Computed values

formula & symmetry & system & method & result \\
\hline
MgY2GeO6 & R-3, #148 & - & SevenNet-l3i5 (machine-learned potential) & lowest zone-center optical phonon frequency (negative if imaginary) 66.03 1/cm \\
SrCu2O3 & Cmmm & - & CHGNet 0.3.0 (machine-learned potential) & lowest zone-center optical phonon frequency (negative if imaginary) -32.93 1/cm \\
HfNi5 & Cmmm, #65 & - & DFT-HSE06 & lowest zone-center optical phonon frequency (negative if imaginary) 123.4 1/cm \\
Al4AuCu & I422 & on the lattice of Mg4AuCu & DFT-PBEsol & lowest zone-center optical phonon frequency (negative if imaginary) 58.15 1/cm \\
ordered Zr0.5Ti0.5PtSi & P-4m2, #115 & (100) biaxial strain, ε = -2.4% & r2SCAN+D3(BJ) & lowest zone-center optical phonon frequency (negative if imaginary) 105.4 1/cm \\
MoIr2Al & P4/mmm, #123 & - & MACE-MPA-0 (machine-learned potential) & lowest zone-center optical phonon frequency (negative if imaginary) 99.24 1/cm \\
TaNbGe & Fmmm, #69 & at the lattice parameters of TaNbSi & DFT-r2SCAN & lowest zone-center optical phonon frequency (negative if imaginary) 98.70 1/cm \\
B2Al2N3As & Cmm2, #35 & - & DFT-PBEsol & lowest zone-center optical phonon frequency (negative if imaginary) -296.5 1/cm \\
Zr3S2Se4 & P-3m1 & - & r2SCAN+D3(BJ) & lowest zone-center optical phonon frequency (negative if imaginary) 21.32 1/cm \\
ordered Mg0.5Cd0.25Zn0.25O & P-4m2, #115 & under 2 GPa & DFT-PBEsol & lowest zone-center optical phonon frequency (negative if imaginary) 74.70 1/cm; Tr(κL)/3 at 300 K 20.14 W m⁻¹ K⁻¹; κph(300 K) perpendicular to the c axis 25.45 W m⁻¹ K⁻¹; phonon thermal conductivity along the c-axis at 300 K 9.533 W m⁻¹ K⁻¹; average lattice thermal conductivity of the isotopically pure crystal at 300 K 21.35 W m⁻¹ K⁻¹ \\
1T-HfS2 & P-3m1, #164 & [1-100] axis strained uniaxially by +1.2% & r2SCAN+D3(BJ) & lowest zone-center optical phonon frequency (negative if imaginary) 155.8 1/cm; Tr(κL)/3 at 300 K 13.53 W m⁻¹ K⁻¹; κph(300 K) perpendicular to the c axis 18.71 W m⁻¹ K⁻¹; phonon thermal conductivity along the c-axis at 300 K 3.172 W m⁻¹ K⁻¹; average lattice thermal conductivity of the isotopically pure crystal at 300 K 13.63 W m⁻¹ K⁻¹ \\
Ca3Hg2Ga & P4/mmm, #123 & - & MACE-MPA-0 (machine-learned potential) & lowest zone-center optical phonon frequency (negative if imaginary) 40.72 1/cm \\
Ge7Si & Cm & +2.25% shear strain between [100] and [010] & Tersoff (force field) & lowest zone-center optical phonon frequency (negative if imaginary) 112.0 1/cm \\
Ba2HfS2Se2 & I4/mmm, #139 & (001) biaxial strain, ε = -1.2% & SG4 & lowest zone-center optical phonon frequency (negative if imaginary) 43.17 1/cm \\
Ru3As2 & P-3m1, #164 & - & DFT-r2SCAN & lowest zone-center optical phonon frequency (negative if imaginary) 125.7 1/cm \\
Zn3Ga2O6 & R3m & - & PET-OMat-S (machine-learned potential) & lowest zone-center optical phonon frequency (negative if imaginary) 57.87 1/cm; Tr(κL)/3 at 300 K 8.273 W m⁻¹ K⁻¹; κph(300 K) perpendicular to the c axis 8.456 W m⁻¹ K⁻¹; phonon thermal conductivity along the c-axis at 300 K 7.906 W m⁻¹ K⁻¹; average lattice thermal conductivity of the isotopically pure crystal at 300 K 8.491 W m⁻¹ K⁻¹ \\
Sr2Au & Pnnm, #58 & biaxially strained by +2.4% in the (010) plane, cell otherwise fixed & DFT-PBEsol & lowest zone-center optical phonon frequency (negative if imaginary) 26.59 1/cm \\
Ta2Mo2CN3 & Pmm2, #25 & - & DFT-PBEsol & lowest zone-center optical phonon frequency (negative if imaginary) 131.0 1/cm; electron-phonon mass enhancement parameter λ 0.543; electron mean free path λ (300 K) 6.626 nm \\
SnZnO2 & I41/amd & - & DFT-PBEsol & lowest zone-center optical phonon frequency (negative if imaginary) -286.1 1/cm \\
SrMgPtGe2 & I-4m2, #119 & - & DFT-HSE06 & lowest zone-center optical phonon frequency (negative if imaginary) 75.39 1/cm \\
BaIn2 & Imma & +1.5% biaxial strain in the (001) plane & DFT-HSE06 & lowest zone-center optical phonon frequency (negative if imaginary) 59.65 1/cm \\
MnNiF6 & R-3 & - & PET-OMat-S (machine-learned potential) & lowest zone-center optical phonon frequency (negative if imaginary) 121.1 1/cm \\
ordered Cd0.5Hg0.5S0.5Se0.5 & R3m, #160 & - & DFT-PBEsol & lowest zone-center optical phonon frequency (negative if imaginary) 22.06 1/cm \\
InSnSb2 & R-3m, #166 & - & DFT-HSE06 & lowest zone-center optical phonon frequency (negative if imaginary) 79.32 1/cm \\
Pb2ZnSnSe4 & R-3m, #166 & - & DFT-PBEsol & lowest zone-center optical phonon frequency (negative if imaginary) 29.23 1/cm \\
In3Ga2B2N7 & R3m, #160 & - & DFT-PBEsol & lowest zone-center optical phonon frequency (negative if imaginary) -107.1 1/cm \\
Pt2PdGa & Fmmm & - & DFT-PBEsol & lowest zone-center optical phonon frequency (negative if imaginary) 58.43 1/cm; electron-phonon mass enhancement parameter λ 0.318; electron mean free path λ (300 K) 6.315 nm \\
Hf4RhIn & P4/mmm, #123 & (001) biaxial strain, ε = +2.4% & DFT-PBEsol & lowest zone-center optical phonon frequency (negative if imaginary) 57.62 1/cm \\
PdPtAgGa & I4/mmm & -2% biaxial strain in the (001) plane & DFT-PBEsol & lowest zone-center optical phonon frequency (negative if imaginary) 81.19 1/cm \\
Al5GaSn & P4/mmm, #123 & - & PET-OMAD-S (machine-learned potential) & lowest zone-center optical phonon frequency (negative if imaginary) -30.34 1/cm \\
ordered Ba0.5Ca0.5N2 & C2, #5 & (001) biaxial strain, ε = -1% & PET-OMat-S (machine-learned potential) & lowest zone-center optical phonon frequency (negative if imaginary) 111.6 1/cm \\
Ba2ZnSi & R3m & - & DFT-PBEsol & lowest zone-center optical phonon frequency (negative if imaginary) 54.89 1/cm; phonon-limited basal-plane resistivity at 300 K 66.51 micro-ohm cm; c-axis electron-phonon resistivity at 300 K 88.16 micro-ohm cm; electron-phonon mass enhancement parameter λ 0.358; electron mean free path λ (300 K) 5.375 nm \\